Computed values

## O1-nickel dioxide [P-3m1, No. 164], +3% uniaxial strain along [0001], other dimensions held
HSE06+D3 results
CBM effective mass: 0.89 m0

## GeCl<sub>2</sub>F<sub>3</sub>I [Cmce, No. 64]
r2SCAN+D3(BJ) results
remark: doubtful
CBM effective mass: 0.98 m0